Simulation summary

At the DFT (PBEsol) level, Ti2MnCo6As6 (space group R-3) shows an energy of formation of -0.36 eV/atom. At the r2SCAN-L level, Cd1 Se1 (space group Pmmn) (remark: doubtful: it includes the strain energy of another functional's geometry) shows an energy of formation of -0.63 eV/atom. Measurements on Cd1 Se1 (α, P63mc) find a formation enthalpy of -147.7 kJ/mol (298.15 K, second-law evaluation, Knudsen effusion vapour pressure). At the DFT (r2SCAN) level, Ag1 La5 Zn4 (space group P4/mmm) shows an energy of formation of -0.32 eV/atom. At the vdW-DF-cx level, Ge1 La1 P1 Pd1 (space group P4/nmm) (remark: doubtful: it includes the strain energy of another functional's geometry) shows an energy of formation of -0.95 eV/atom. According to DFT-LDA, Ag3 F1 S2 Se1 Te1 (space group Cm) (remark: doubtful: it includes the strain energy of another functional's geometry) has an energy of formation of -0.27 eV/atom. According to DFT (r2SCAN), Ge1 Si1 Ta4 (space group P4/mcc) has an energy of formation of -0.47 eV/atom. At the HSE06+D3(BJ) level, Nb3 Se8 W1 (space group Cm) (remark: doubtful: it includes the strain energy of another functional's geometry) shows an energy of formation of -0.86 eV/atom. According to DFT (PBEsol), Cd4 Mg1 Te6 Zn1 (space group P3m1) has an energy of formation of -0.44 eV/atom. According to DFT-LDA, Ca1 Ga4 O7 (space group C2/c) (remark: doubtful: it includes the strain energy of another functional's geometry) has an energy of formation of -2.40 eV/atom. At the SevenNet-l3i5 (machine-learned potential) level, Nb1 Ni1 Pt1 (space group Pmmn) shows an energy of formation of -0.51 eV/atom. According to SevenNet-0 (machine-learned potential), F6 Ta1 Tl1 (space group R-3m) has an energy of formation of -2.97 eV/atom. According to hybrid DFT (HSE06), Pd1 Pt1 Si4 V6 (space group Pm) (remark: doubtful: it includes the strain energy of another functional's geometry) has an energy of formation of -0.54 eV/atom. At the DFT (PBEsol) level, C1 Mg6 Si1 Te2 (space group Fm-3m) shows an energy of formation of -0.26 eV/atom. According to DFT (r2SCAN), Ag1 Ge3 Rh2 Sc3 (space group Amm2) has an energy of formation of -0.88 eV/atom. According to r2SCAN+SOC, Al3 Nb2 Zn1 (space group P6_3/mmc) has an energy of formation of -0.41 eV/atom. At the DFT (PBEsol) level, AgAuAl2O4 (space group C2/m) shows an energy of formation of -2.03 eV/atom.